non-crystalline Ga-Zn oxide of metal composition Ga:Zn = 1:5, Zn atom (bonded to 4 O; 3.36 Å from the defect) at an O vacancy holding one H (charge -1; as H on metal; the missing O was bonded to 4 Zn; nearest metals Zn at 1.6 Å, Zn at 1.7 Å, Zn at 1.7 Å, Zn at 2.2 Å and Zn at 3.5 Å) by DFT (r2SCAN) (remark: such values missed their lab check; a learned potential made the glass; metals trap two of the electrons, and in HSE06 such forms are almost never as stable as charge +1) -> ⁶⁷Zn NMR quadrupolar coupling parameter C_Q -14.3 MHz, EFG asymmetry parameter η 0.53
non-crystalline In-Zn oxide of metal composition In:Zn = 1:2, Zn atom (bonded to 3 O and 1 H; to 4 O without the defect; 1.82 Å from the defect) at an O vacancy holding one H (charge +1; as H on metal; the missing O was bonded to 4 Zn; nearest metals Zn at 1.8 Å, Zn at 1.8 Å, Zn at 2.0 Å, Zn at 2.4 Å and Zn at 3.1 Å) by DFT (r2SCAN) (remark: such values missed their lab check; a learned potential made the glass) -> ⁶⁷Zn NMR quadrupolar coupling parameter C_Q 21.7 MHz, EFG asymmetry parameter η 0.44
non-crystalline In-Zn oxide of metal composition In:Zn = 1:5, Zn atom (with a share of the trapped electrons; neighbours O at 1.96 and 2.02 Å; H at 1.76 Å; nearest metal Zn at 2.51 Å; 1.71 Å from the defect) at an O vacancy with one H 2.7 Å away (charge -1; as H on metal; the missing O was bonded to 4 Zn; the metals nearest to the vacant site are Zn at 1.6 Å, Zn at 1.7 Å, Zn at 1.7 Å, Zn at 2.8 Å and Zn at 3.1 Å) by HSE06 on r2SCAN geometries (remark: such values missed their lab check; a learned potential made the glass; metals trap two of the electrons, and in HSE06 such forms are almost never as stable as charge +1) -> ⁶⁷Zn NMR quadrupolar coupling parameter C_Q 11.1 MHz, EFG asymmetry parameter η 0.77